- CrSbBi (C2/m): MACE-MPA-0 (machine-learned potential) (remark: doubtful: it includes the strain energy of another functional's geometry) formation energy 0.2 eV/atom